DFT results

| Compound | Symmetry | Functional | Result |
|---|---|---|---|
| Sr3Co2TiO9 | C2 | r2SCAN+U | ωp 1.05 eV; rms band velocity at the Fermi level 2.33 ×10⁵ m/s; λ × ρ0 129 ×10⁻¹⁶ Ω m²; smallest intraband plasma frequency 0.82 eV; maximum plasma frequency 1.38 eV; ρ × λ (best axis) 76.3 ×10⁻¹⁶ Ω m² |
| trigonal Ca4Bi2O9 | P-3c1 | r2SCAN meta-GGA | energy spacing of the two uppermost valence bands 0.00 eV |
| triclinic Sn2H3CPO3Cl2 | P-1 | r2SCAN+rVV10 | electron effective mass along b 0.46 mₑ; electron mass in a direction 2° away from the perpendicular to the b–c plane 4.8 mₑ; electron mass 3° off the ab-plane normal 27 mₑ |
| triclinic Ac2UNpO8 | P-1 | r2SCAN shifted to the HSE06 gap | refractive index extrapolated to infinite wavelength 2.12; high-frequency relative permittivity 4.47; optical constant n at 589 nm 2.19; long-wavelength refractive-index anisotropy 0.279; birefringence at 589 nm 0.308; threshold energy for direct absorption of 1 per micrometer 2.72 eV |
| tetragonal NdScGe | I4/mmm | r2SCAN meta-GGA | interband ε2 at 0.5 eV 19; interband ε2 at 0.75 eV 15; interband ε2 at 1 eV 16; interband ε2 at 1.25 eV 16; interband ε2 at 1.5 eV 18; interband ε2 at 2 eV 19 |
| LaRh2Sn2 | I4/mmm | r2SCAN meta-GGA | ωp 3.66 eV; rms band velocity at the Fermi level 4.43 ×10⁵ m/s; λ × ρ0 17.7 ×10⁻¹⁶ Ω m²; smallest intraband plasma frequency 3.12 eV; maximum plasma frequency 4.56 eV; ρ × λ (best axis) 12.7 ×10⁻¹⁶ Ω m² |
| CdSnSCl2 | Cmcm | r2SCAN+rVV10 | density of states effective mass of holes 3.7 mₑ; hole effective density of states (Nv) at 300 K 1.8e+20 per cm³; energy spacing of the two uppermost valence bands 0.00 eV |
| Sr2Ag4Ga3Ge | P-4m2 | r2SCAN meta-GGA | 4s-projected electron count per Ge site in the occupied bands 1.6; DOS-weighted average of E − EF over occupied Ge 4s states -8.27 eV; 4p-projected electron count per Ge site in the occupied bands 3.2; DOS-weighted average of E − EF over occupied Ge 4p states -2.63 eV |
| tetragonal CrNi14Si | P4/mmm | r2SCAN meta-GGA | volume per atom 11 Å³ per atom |
| monoclinic MnCuAu4 | C2/m | r2SCAN meta-GGA | NN Cu–Au separation 2.70 Å; NN Mn–Au separation 2.75 Å |
| rhombohedral Y2VCo16 | R3m | r2SCAN meta-GGA | volume per atom 13 Å³ per atom |
| La2Pd3AgAl4 | P-4m2 | r2SCAN meta-GGA | volume-normalised absorption cross-section of a small spherical particle in water over 400–700 nm 32 μm²/μm³; volume-normalised absorption cross-section of a small spherical particle in water over 700–1350 nm 5.2 μm²/μm³ |